Crystal & Symmetry & System & Functional & Formation energy [eV] \\
\hline
Sr2ZnGa4Ge3 & P-4m2 & neutral Ga vacancy (site 3 of 3), 30-atom cell, from the pure elements & r²SCAN & 0.8 \\